Calculated properties

* α-quartz SiO2 [P3_221], H_i–Al_Si complex, net spin moment: 0 μB for charge 0, 1 μB for charge -1: DD-r²SCAN (remark: one charge is never the lowest (negative U)) mass-weighted displacement ΔQ between the charge states (0/-1) 3.83 amu^½ Å, largest displacement of an atom between the charge states (0/-1) 1.49 Å
* 4H-SiC [P6_3mc], complex of a vanadium substitutional on Si and a Cl substitutional on C, on the quasi-cubic site of C and the quasi-cubic site of Si, net spin 3 μB at charge +1 and 2 μB at charge 0: DD-r²SCAN (remark: the spin is unsure) mass-weighted displacement ΔQ between the charge states (+1/0) 1.05 amu^½ Å, largest displacement of an atom between the charge states (+1/0) 0.13 Å
* monoclinic Ga2O3, V_Ga–Mg_Ga complex, Ga sites with 4 O ligands, mean bond length 1.84 Å, and 4 O ligands, mean bond length 1.84 Å, net spin moment 1 μB when the charge is +1 and 2 μB when it is 0, metastable geometry at charge 0: HISS (remark: the same atoms are lower as another defect; one charge is never the lowest (negative U); the pair isn't bound at some charges) mass-weighted displacement ΔQ between the charge states (+1/0) 4.28 amu^½ Å, largest displacement of an atom between the charge states (+1/0) 0.65 Å
* InP, Tc_In, net spin moment: 1 μB for charge +1, 0 μB for charge 0: HSE mass-weighted displacement ΔQ between the charge states (+1/0) 1.35 amu^½ Å, largest displacement of an atom between the charge states (+1/0) 0.04 Å
* InGaZnO4 [P2/m], W_In–Sn_In complex, cations ordered, sites In with 6 O at a mean 2.19 Å and In with 6 O at a mean 2.19 Å, net moment 1 μB at charge +3 and 2 μB at charge +2, taken in its metastable configuration at charge +2: DD-r²SCAN (remark: the pair isn't bound at some charges) mass-weighted displacement ΔQ between the charge states (+3/+2) 2.02 amu^½ Å, largest displacement of an atom between the charge states (+3/+2) 0.14 Å
* zinc-blende SiGe [F-43m], Sb on Si's site next to a vacancy of Si, an ordered alloy, net spin 2 μB at charge -1 and 1 μB at charge -2: HSE (remark: the same atoms are lower as another defect; the spin is unsure; it has rearranged away from the named sites) mass-weighted displacement ΔQ between the charge states (-1/-2) 13.48 amu^½ Å, largest displacement of an atom between the charge states (-1/-2) 1.39 Å
* rutile TiO2 [P4_2/mnm], Re_Ti, net spin moment: 1 μB for charge +2, 2 μB for charge +1, metastable defect configuration for charge +1: HSE (remark: depends on the cell's size) mass-weighted displacement ΔQ between the charge states (+2/+1) 1.96 amu^½ Å, largest displacement of an atom between the charge states (+2/+1) 0.09 Å
* an O vacancy near the interface of HfO2/SiO2 on Si(001) (model 2), 2.8 Å into the amorphous SiO2 from interface 3, the second interface of SiO2 with HfO2, at a site bonded to 2 Si: HSE (remark: one site in one model; one charge is only metastable; the carrier is trapped on other atoms nearby; its rebonding leaves an atom further out short of a bond; the defect moves or rebonds away from this site; not converged with the cell's size; this method missed its lab check; includes rebonding) mass-weighted displacement ΔQ between the charge states (+1/0) 18.9 amu^½ Å